DFT results

compound; space group; case; theory; remark; result
polar orthorhombic HfO2; Pca2_1, no. 29; (Va_O–C_O) defect complex, charge +1, spin 1/2, on the O site with 4 Hf at a mean 2.18 Å and the O site with 4 Hf at a mean 2.18 Å, about C1 symmetry, nucleus: Hf with 6 O at 1.99 to 2.84 Å and 1 C at 2.15 Å, 2.15 Å from the atom with the most spin; HSE06; "this charge is never the stable one; the electron may be partly the host's own"; "N↑ − N↓ in the atom's Voronoi cell 0.005 electrons; d contribution to the site's PAW-sphere spin magnetisation 0.004 electrons"
4H-SiC; -; (O_i–Si_C) defect complex, 4H polytype, charge +1, spin 1/2, on the quasi-cubic site of C, about C1 symmetry, nucleus: Si with 4 C at 1.87 to 1.89 Å, 4.63 Å from the atom with the most spin; r2SCAN on HSE06 geometries; this charge is never the stable one; N↑ − N↓ in the atom's Voronoi cell 0.044 electrons